Relaxed structures from a DFT study of the aqueous oxidation of the Si-Ge bond of Si(GeH3)(OH)2-GeH3 (a cluster model of SiGe) by H2O2; 6 further explicit waters, multistep oxidation

They can include metastable forms and fragments. Learned potentials proposed many of the starting structures.

The reactants' complex (2 Ge, 22 H, 10 O and 1 Si atoms, singlet), relaxed in B3LYP-D4 in a continuum of water:
35
pbc="F F F"
O 1.233 -1.07 -0.664
Si 1.647 0.497 -1.014
O 0.69 1.555 -0.171
Ge 1.315 0.727 -3.376
Ge 3.876 0.975 -0.281
O 0.523 1 3.099
O 0.993 2.184 2.424
O -2.127 -1.668 1.689
O -0.578 -2.38 -2.235
O -2.097 0.918 2.531
O -2.614 -1.168 -0.94
O -1.928 1.422 -0.228
O 0.644 -1.529 1.864
H 1.045 -1.288 0.302
H -0.315 1.499 -0.259
H 1.826 2.096 -3.874
H 2.067 -0.371 -4.159
H -0.184 0.621 -3.734
H 4.903 0.125 -1.059
H 4.237 2.461 -0.495
H 4.042 0.657 1.222
H -2.228 -0.049 2.357
H 0.93 1.937 1.46
H -2.382 -1.583 0.735
H -2.652 -2.398 2.049
H -0.451 -2.051 -3.138
H 0.133 -1.945 -1.703
H -0.468 1.05 2.99
H -2.8 1.184 3.144
H -1.929 -1.632 -1.493
H -3.47 -1.363 -1.35
H -2.091 1.377 0.74
H -2.199 0.532 -0.557
H -0.331 -1.669 1.833
H 0.74 -0.65 2.292

The products' complex (2 Ge, 22 H, 10 O and 1 Si atoms, singlet), relaxed in B3LYP-D4 in a continuum of water:
35
pbc="F F F"
O -0.718 -0.765 1.667
Si -1.281 0.174 0.443
O -0.135 1.279 -0.013
Ge -3.243 1.257 1.25
Ge -2.154 -0.394 -2.583
O -1.575 -0.743 -0.878
O 1.498 -2.094 1.156
O 1.827 0.669 -1.828
O 0.268 -2.91 -1.173
O 1.474 -1.611 -3.3
O 1.55 1.994 1.974
O 0.134 0.675 3.894
O 3.124 0.085 0.613
H 0.132 -1.292 1.514
H 0.449 1.652 0.699
H -2.928 2.086 2.514
H -3.819 2.219 0.189
H -4.345 0.241 1.614
H -1.179 0.628 -3.181
H -3.58 0.157 -2.444
H -2.094 -1.76 -3.27
H 1.046 0.919 -1.276
H 1.205 -2.453 0.283
H 2.073 1.474 -2.31
H 2.823 0.285 -0.3
H -0.461 -2.274 -1.023
H 0.729 -2.534 -1.961
H 1.581 -0.745 -2.834
H 0.787 -1.453 -3.965
H 1.789 2.91 2.18
H 1.091 1.635 2.776
H -0.271 0.111 3.196
H -0.606 1.172 4.275
H 2.132 -1.365 0.946
H 2.679 0.772 1.155

An intermediate (2 Ge, 22 H, 10 O and 1 Si atoms, singlet), relaxed in B3LYP-D4 in a continuum of water:
35
pbc="F F F"
O -2.472 -0.789 2.051
Si -1.648 -0.03 0.785
O -0.03 0.397 1.086
Ge -2.344 2.298 1.381
Ge -2.599 0.134 -1.448
O -1.196 -1.727 0.206
O -0.738 -2.653 1.26
O 1.122 2.066 -0.733
O 3.625 0.989 -0.333
O 2.843 -1.623 -0.176
O 0.773 0.409 -2.857
O 0.739 -1.799 -1.529
O 1.813 -2.232 2.268
H -2.81 -0.221 2.757
H 0.622 -0.31 0.945
H -2.193 2.685 2.887
H -1.532 3.399 0.633
H -3.827 2.658 1.059
H -2.226 -0.919 -2.521
H -2.278 1.523 -2.058
H -4.144 0.087 -1.313
H 0.637 1.589 -0.015
H -1.409 -2.472 1.952
H 0.855 2.996 -0.671
H 0.881 -2.358 1.97
H 2.79 1.482 -0.513
H 3.15 -0.681 -0.213
H 1.628 -1.736 -0.963
H 4.184 1.144 -1.11
H 0.84 1.11 -2.16
H -0.047 0.596 -3.338
H -0.039 -1.788 -0.87
H 0.692 -0.936 -2.08
H 1.777 -1.496 2.898
H 2.561 -1.79 0.759
